We ran r²SCAN on MgZr3N4 (I4/mmm) and found that its volume is 11.7 Å³/atom.